Computed values

| compound | symmetry | case | functional | result |
|---|---|---|---|---|
| LaAlGe | I41md | +1.2% biaxial strain in the (001) plane | revPBE+D3(BJ) | elastic strain energy 3.010 meV atom⁻¹; half-trace of the in-plane stress tensor (compression negative) 1.638 GPa |
| GaAl2P3 | P3m1, no. 156 | - | HSE06@PBE | calculated minimum direct energy gap 2.979 eV |